rev-vdW-DF2 gives Ru(chd)(CO)3 adsorbed on Ru(0001) precovered with 7.5 H per nm² (1.59 nm² cell, chd: 1,3-cyclohexadiene) a net Bader charge on the adsorbate of -1.34 e, a work function change on adsorption of -0.72 eV and a highest harmonic wavenumber of the adsorbate of 3101 cm-1.